First-principles data

NH2 adsorbed on Ru(10-11) | RPBE//rev-vdW-DF2 (remark: the same calculation in rev-vdW-DF2 missed its lab check) | formation energy w.r.t. NH3(g) + H2(g) -0.47 eV
HF2⁻ attack on a Si(OH)3-OSi(OH)3 cluster representing SiO2 with Si–O bond rupture in aqueous medium, 2 further explicit waters, etchant at 1 mol/L, associative path | ωB97M-V/SMD//B3LYP-D4 (remark: this method missed its lab check; the change with temperature is unreliable) | activation free energy at 80 °C (largest rise from the reactants or any earlier minimum) 43.9 kJ/mol | log10(k_Eyring/s⁻¹) per bond at 80 °C with 1 mol/L etchant 6.4
cubic Sc2Ni in Fd-3m, r2SCAN structure | LAK + Boltzmann transport with a constant mean free path (remark: the same calculation in r2SCAN missed its lab check) | apparent carrier conc. n_Hall at 295 K (from magnitude of avg. R_H) 4.26 ×10²² cm⁻³ | μ_H(295 K) per nm of mean free path 0.499 cm²/(V s)
Mo(110) with a terrace F density of 0.9 per nm², etch step *MoO2 + *F → MoO2F(g) (the Mo is an adatom, and takes F from the terrace), 1.12 nm² cell | r2SCAN+rVV10 (remark: not checked against measurements) | activation energy E_a 0.59 eV | energy barrier of the back reaction from the adsorbed products 0.18 eV
gas-phase dissociation HfEtCl⁻ → HfCl + C2H5⁻ | ωB97M-V//ωB97X-D3(BJ) (remark: not checked against measurements) | energy of dissociation at 0 K 3.87 eV
the aqueous cleavage of the Si-N bond of Si(NH2)3-NHSiH3 (a cluster model of silicon nitride) by water (helped by H3PO4), 3 further explicit waters, etchant at 1 mol/L, associative path | LC-ωPBE-D3(BJ)/SMD//B3LYP-D4 (remark: this method missed its lab check; the change with temperature is unreliable; probably overstates the barrier, as another protonated group would leave first; ωB97M-V's Si-N barriers are far below those from measured etch rates) | log10(k_Eyring/s⁻¹) per bond at 80 °C with 1 mol/L etchant -0.3 | log10(k_Eyring/s⁻¹) per bond at 160 °C with 1 mol/L etchant 2.3
ferroelectric orthorhombic hafnium oxide, O vacancy, charge +1, spin 1/2, on the O site with 3 Hf at a mean 2.10 Å, about C1 symmetry, nucleus: Hf with 6 O at 2.10 to 2.20 Å, with the most spin | DD-PBE0 on HSE06 geometries (remark: the electron may be partly the host's own) | Voronoi spin population of the atom 0.252 electrons
a-SiO2 terminated by OH at an areal density of 4.1 nm⁻², band of the antisymmetric C-H stretch of CH3 bonded to C (2 modes per cell) at the reacting site after the step O-H* + Si(nPr)Cl3 → O-Si(nPr)Cl2* + HCl, 1.5 nm² cell | r2SCAN+rVV10 (remark: one small patch, and a learned potential made the glass; the product may have lower forms) | mean bond length ⟨r⟩ of the stretching bonds 1.093 Å | Cartesian harmonic force constant k coupling the two atoms along their bond 29.9 eV/Å²
wurtzite gallium nitride in P6_3mc, Ni at an interstitial site, charge +2, spin 1, about C3v symmetry, nucleus: Ga with 4 N at 1.93 to 2.01 Å, 3.93 Å from the atom with the most spin, mean of 3 alike | hybrid DFT (HSE06) | C_Q(⁶⁹Ga) 16.9 MHz | EFG asymmetry parameter η 0.05 | Voronoi spin population of the atom 0.006 electrons | net s-electron spin within the atom's projector augmented-wave sphere 0.001 electrons | N_p↑ − N_p↓ in the atom's PAW sphere 0.004 electrons | d-orbital spin population in the atom's PAW sphere 0.001 electrons
an isolated pair of neutral Ag and Hg atoms, lowest electronic state found, relative to the separate atoms | scalar-relativistic PBE0 (remark: not checked against measurements) | V(r = 1.5 Å) 38.30 eV | V(r = 1.6 Å) 24.85 eV | V(r = 1.8 Å) 10.14 eV | V(r = 2 Å) 3.830 eV | V(r = 2.2 Å) 1.197 eV | V(r = 2.4 Å) 0.163 eV
Hf0.5Zr0.5O2:(Al,W) in the polar Pca2₁ phase, on 12.5% and 6.25% of cation sites respectively, stress-free, one quasi-random Hf13Zr13Al4W2O64 cell | DFT (PBEsol) (remark: not checked against measurements) | lattice parameter a 5.260 Å | b-axis length 4.982 Å | c-axis lattice parameter 5.024 Å
amorphous indium zinc oxide with an atomic In:Zn ratio of 1:3, In atom (bonded to 6 O at 2.14 to 2.31 Å), defect-free, quenched sample 4 | r2SCAN with semicore states (remark: such values missed their lab check, which had only other elements; a learned potential made the glass) | QCC C_Q for In-115 -155 MHz